Calculated properties

Sr<sub>2</sub>CaGa<sub>2</sub> (R-3m, No. 166) | r2SCAN | energy of formation -0.4 eV/atom
(NH<sub>4</sub>)<sub>2</sub>Zn<sub>5</sub>(HPO<sub>3</sub>)<sub>6</sub>·4H<sub>2</sub>O (P-1, No. 2) | r2SCAN+rVV10 | electron mass within layers 0.91 m_e | electron density of states mass 2.6 m_e | effective density of conduction states at 300 K 1.1e+20 per cm³ | distance to the next conduction band 0.58 eV | hole mass 16 m_e | hole mass within layers 12 m_e
Ba2Zn4InAl3 (P-4m2) | r2SCAN | width of hyperbolic range 0.00 eV | mean interband ε2 from 800 to 2500 nm 21
Ba<sub>2</sub>Ru<sub>3</sub>O<sub>8</sub> (C2/m, No. 12) | r2SCAN | elastic constant (C44) 44.8 GPa | elastic constant (C55) 49.9 GPa | elastic constant (C66) 9.5 GPa | elastic constant (C15) -2.6 GPa | elastic constant (C25) -7.1 GPa | elastic constant (C35) -8.6 GPa
Pd<sub>8</sub>InGe<sub>2</sub> (Immm, No. 71) | r2SCAN | electrons per atom (filled shells, Ge 4s) 1.4 | band centre from the Fermi level (filled shells, Ge 4s) -9.29 eV | electrons per atom (filled shells, Ge 4p) 2.7 | band centre from the Fermi level (filled shells, Ge 4p) -4.18 eV
C<sub>16</sub>H<sub>16</sub>BrNO<sub>5</sub> (P2<sub>1</sub>, No. 4) | r2SCAN+rVV10 shifted to the HSE06 gap | onset of direct absorption at 1 per μm 4.27 eV | calculated onset above band gap 0.07 eV | onset of direct absorption at 10 per μm 4.27 eV | direct absorption at 589 nm 0.00 per μm | efficiency of an ideal solar cell 0.5 μm thick by direct absorption 0.0 %
PaOBr (C2/m, No. 12) | r2SCAN+rVV10 | mean Bader charge (Pa) 2.06 e | mean Bader charge (O) -1.40 e | mean Bader charge (Br) -0.67 e
ZnMnF<sub>4</sub> (Cc, No. 9) | r2SCAN+U | calculated band gap 3.4 eV
KBi(CO<sub>3</sub>)<sub>2</sub> (C2/c, No. 15) | r2SCAN | energy of formation -1.6 eV/atom
C<sub>14</sub>H<sub>12</sub>Br<sub>2</sub>S<sub>3</sub> (P2<sub>1</sub>2<sub>1</sub>2, No. 18) | r2SCAN+rVV10 | hole mass (along c) 2.6 m_e | hole mass (along b) 36 m_e | hole mass (along a) 48 m_e
Y2NiGe3 (Pmm2) | r2SCAN | nearest neighbours (Ni–Ge) 2.27 Å | nearest neighbours (Ge–Ge) 2.47 Å | nearest neighbours (Y–Ge) 2.97 Å | nearest neighbours (Y–Ni) 2.98 Å
TiV<sub>4</sub>Mo (F-43m, No. 216) | r2SCAN | volume 14 Å³/atom